First-principles data

Within DFT-HSE06, Zn_In in InSn (No. 59) (12.5% Zn) is found to have a density of states within about 0.4 eV of the Fermi level of 0.413 states/eV per atom.
Al_Sn (site 2 of 3) in Ir5Sn7 (No. 107) (1 in 21) was studied in DFT-PBEsol, where its density of states within about 0.4 eV of the Fermi level equals 0.397 states/eV per atom.
SrNiS2O (No. 63) was studied in DFT-PBEsol, where its density of states within about 0.4 eV of the Fermi level equals 0.561 states/eV per atom and its highest zone-centre vibration of the computed cell equals 560.3 cm⁻¹.
Within SCAN+rVV10, BaAg2AlSe4 (I222) is found to have a density of states within about 0.4 eV of the Fermi level of 0.304 states/eV per atom.